At the DFT (r2SCAN) level, rhombohedral ordered YOBr0.5Cl0.5 [R3m] shows a magnetization M of 0.00 μ_B/atom.
At the DFT (r2SCAN) level, rhombohedral WRe2Os2 [R-3m] shows a magnetization M of 0.00 μ_B/atom.
According to DFT (r2SCAN), tetragonal Lu5Pd4 [I4/mmm] has a magnetization M of 0.00 μ_B/atom.
According to DFT (r2SCAN), orthorhombic RhGa3 [Cmcm] has a magnetization M of 0.00 μ_B/atom.
According to DFT (r2SCAN), spinel MgSc2Se4 [Fd-3m] has a magnetization M of 0.00 μ_B/atom.
At the r2SCAN+rVV10 level, monoclinic Ba2P7Cl [P2_1/m] shows a magnetization M of 0.00 μ_B/atom.
According to r2SCAN+rVV10, LaAcTh4 [P-3m1] has a magnetization M of 0.00 μ_B/atom.
According to hybrid DFT (HSE06), Rb2Pd(NO2)2Cl2 [Cmce] has a magnetization M of 0.00 μ_B/atom.
At the vdW-DF3-opt2 level, hexagonal CsAs4O6Cl [P6/mmm] shows a magnetization M of 0.00 μ_B/atom.
At the r2SCAN+rVV10 level, cubic CsSrCl3 [Pm-3m] shows a magnetization M of 0.00 μ_B/atom.
At the DFT (r2SCAN) level, Ti2MoPb2 [P4/mmm] shows a magnetization M of 0.00 μ_B/atom.
According to DFT (r2SCAN), hexagonal ScRuGe [P-62m] has a magnetization M of 0.00 μ_B/atom.